Simulation summary

Crystal	System	Functional	Remark	Result
amorphous InGaZnO_x (In/Ga/Zn molar ratio 1/1/4)	O atom (bonded to 1 In and 3 Zn; 3.15 Å from the defect) at an O vacancy holding one H (charge -1; as H on metal; the missing O was bonded to 4 Zn; nearest metals Zn at 1.9 Å, Zn at 2.1 Å, Zn at 2.1 Å, Zn at 2.8 Å and Zn at 3.0 Å)	r2SCAN	such values missed their lab check; a learned potential made the glass; it may ionize in a larger cell; metals trap two of the electrons, and in HSE06 such forms are almost never as stable as charge +1; the sign means little, as η is near 1	nuclear quadrupole coupling constant C_Q of ¹⁷O -3.58 MHz; quadrupolar asymmetry 0.91
single N-for-O substitution in an amorphous InGaZnO$_4$ model obtained by cooling at 3 K ps⁻¹	O site, originally CN = 3 with r(O–Ga) = 1.89, 1.89, 1.92 Å, E$_C$ − E$_F$ = 0, w.r.t. ½N$_2$ and ½O$_2$	HSE06	a learned potential made the glass; not checked against measurements, and a related check on crystals missed; one site in one model; includes a lasting rearrangement of the glass	defect formation energy, q = +1 5.08 eV
amorphous indium zinc oxide with an atomic In:Zn ratio of 1:5	O atom (bonded to 1 In and 3 Zn; 3.71 Å from the defect) at an O vacancy (charge 0; the missing O was bonded to 3 In; nearest metals In at 1.8 Å, In at 1.9 Å, In at 2.3 Å, Zn at 3.1 Å and Zn at 3.2 Å)	LAK on r2SCAN geometries	such values missed their lab check; a learned potential made the glass	nuclear quadrupole coupling constant C_Q of ¹⁷O -2.57 MHz
4-atom cluster of nickel on an α-cristobalite SiO$_2$(101) slab terminated with 4.9 single silanols nm⁻²	lowest-energy structure lying parallel to the surface	r2SCAN+rVV10	the flat form isn't level	d$_{min}$(Ni-Ni) in the cluster 2.17 Å; minimum distance to surface O atoms 2.03 Å; cluster net charge from Bader analysis 0.11 e; net spin magnetization of the cluster by Hirshfeld partitioning 4.0 Bohr magnetons; cluster adhesion energy referenced to the unrelaxed gas-phase cluster in its supported shape (positive means bound) 2.09 eV
amorphous HfO$_2$ with 6.7×10¹⁴ OH/cm²	(cyclopentadienyl)tris(dimethylamido)hafnium adsorbed on a full inhibitor layer of aniline (bound by aniline + OH* → C6H6N* + H2O; 4.2 per nm²), less one molecule per cell,, 10 Pa gas pressure, 1.19 nm² cell	transition-state theory on r2SCAN+rVV10	not checked against measurements; one patch of a glass that a learned potential made; with estimated vibrations	log₁₀ of the equilibrium fractional surface coverage of the undissociated molecule at 250 °C, reactions excluded -8.3
CH$_3$CH$_2$CH$_2$* dissociation to CH$_3$CH$_2$CH* + H* at the (211) surface of iridium	-	r2SCAN+rVV10//rev-vdW-DF2	the same calculation in rev-vdW-DF2 missed its lab check	activation energy from the adsorbed reactant 0.10 eV
clean W(110) vs. a-Si$_3$N$_4$ bearing 4.3 NH$_2$/nm² and 4.3 NH/nm²	initial uptake of tetrakis(dimethylamido)hafnium after the inhibitor trimethylamine (100 Pa; a layer with a one-molecule gap in each cell wherever it stays), under 10 Pa of precursor	transition-state theory on r2SCAN+rVV10 (no better than guessing on published processes)	this method missed its lab check on sticking probabilities; first steps on ideal surfaces, not a film's selectivity; one patch of a glass that a learned potential made; the slab has a lower form; this approach missed its lab check on selectivity	log10 of the uptake rate ratio of W(110) to Si$_3$N$_4$ at 150 °C -8.2; log10 of the uptake rate ratio of W(110) to Si$_3$N$_4$ at 250 °C -7.0; log10 of the uptake rate ratio of W(110) to Si$_3$N$_4$ at 350 °C -6.0
Si(111), with one H on each top Si atom	etch step H(g) → H (on the site's own Si), with the surface's Si-Si (the named bond) parted, which frees SiH2(OH)2 (the first reaction of H• near the Si-Si back bond of (*Si)SiH(OH)2), 1.15 nm² cell	transition-state theory on RPBE//r2SCAN+rVV10	r2SCAN+rVV10 missed its lab check on barriers; another bond may react more easily; semilocal DFT tends to lower or remove radicals' barriers	log10 of the rate of passing over the activation barrier in s⁻¹ per available site, gas reactant at 1 Torr, 25 °C 1.0; log10 of the rate of passing over the activation barrier in s⁻¹ per available site, gas reactant at 1 Torr, 250 °C 2.6; log10 of the rate of passing over the activation barrier in s⁻¹ per available site, gas reactant at 1 Torr, 600 °C 3.5
clean Au(111)	ordered monolayer of the thiol C8H18S (R-SH → RS* + ½ H2, R = octyl), Γ = 3.92 molecules nm⁻², 2/cell	optB88-vdW on rev-vdW-DF2 geometries	not checked against measurements; noisy by about 0.05 eV; without the herringbone reconstruction	bare-substrate work function 5.51 eV
isolated neutral Sr–Pb atom pair	lowest electronic state found, head-on collision, vs. center-of-mass energy	scalar-relativistic Hartree-Fock	not checked against measurements; lacks spin-orbit coupling, which matters here	classical turning point at 1 eV 2.527 Å; classical turning point at 3 eV 2.330 Å; classical turning point at 10 eV 1.974 Å; classical turning point at 30 eV 1.625 Å; classical turning point at 100 eV 1.272 Å
β-Si$_3$N$_4$(0001) surface with 6.0 NH$_2$ groups and 6.0 NH groups per nm²	etch step (*N)2(*NH)Ti(NH2) + HCl(g) → (*N)2(*NH)TiCl + NH3(g) (HCl replacing NH2; Ti in place of the reacting Si atom), cell area 1.50 nm²	r2SCAN+rVV10	the saddle covers only a later part of the step	Ti-Cl distance at the transition state (a bond that the reaction forms) 2.47 Å; N-H distance at the transition state (a bond that the reaction forms) 1.02 Å; chlorine–hydrogen separation in the transition state for the bond that breaks 2.84 Å; titanium–nitrogen separation in the transition state for the bond that breaks 2.78 Å
*CH$_2$C → *CHC + *H on Al$_3$Ta(110) (Al-terminated)	-	RPBE//rev-vdW-DF2	not checked against measurements	ΔE$_r$ (each adsorbed species calculated separately) 0.76 eV